We ran HSE on CaInAlSe$_4$ (I-4) (-2% equibiaxial strain in (100)) and found that its calculated minimum direct energy gap is 3.366 eV, its hole conductivity effective mass (directional harmonic mean) is 1.088 mₑ, its strain energy is 2.957 meV/atom and its average in-plane stress (tensile positive) is -0.787 GPa.

We ran HLE17 on Ti3PtS8 (R-3m) (at 4.5 GPa) (remark: doubtful: the gap is so narrow that the bands may be crossed or inverted) and found that its calculated minimum direct energy gap is 0.135 eV.

We ran GW (G0W0 from HSE06) on Pb$_2$ZrSnO$_6$ (P4/mmm) and found that its calculated minimum direct energy gap is 3.587 eV and its median photon energy of the optical transitions is 7.287 eV.

We ran HSE12 on Bi2O2Te (I4/mmm) (remark: doubtful) and found that its calculated minimum direct energy gap is 1.950 eV.

We ran PBE0 on BaPdS$_2$ (Cmcm) (-2% equibiaxial strain in (001)) and found that its calculated minimum direct energy gap is 2.331 eV.

We ran HSE on ordered In$_{0.4}$Ga$_{0.6}$P$_{0.8}$Sb$_{0.2}$ (R3m) and found that its calculated minimum direct energy gap is 0.337 eV.

When Rb$_2$NaSbO$_4$ (I-4) (at the lattice parameters of K$_2$NaSbO$_4$) is calculated with B1WC, the calculated minimum direct energy gap is 4.399 eV.

We ran SCAN0 on C$_6$H$_4$BrNO (P2$_1$/c) (under an applied pressure of 6 GPa) and found that its calculated minimum direct energy gap is 4.652 eV.